With HSE12, we obtain for the monoclinic Fr$_2$Na$_3$Br$_5$ (010) surface (C2/m, #12) (slab thickness = 4.7 Å) an electron affinity of 1.23 eV.
With DFT (PBEsol), we obtain for the (010) surface of Tl4SSe (C2/m) (6.5 Å film) an electron affinity of 3.49 eV.
With HSE06+D3(BJ), we obtain for a sheet of Sn5S8Se2 (C2/m) (2 layers) an electron affinity of 5.01 eV.
Calculations on the (101) surface of CuAlSe2 (P42/m) (12.5 Å film) with DFT (PBEsol) yield an electron affinity of 3.80 eV.